Simulation summary

With AM05, we obtain for triclinic GaIn₂AlS₂Se₄ (P1, No. 1) an energy of mixing from InGaSSe2 and AlInSSe2 in the Cc structure of 0.514 meV/atom.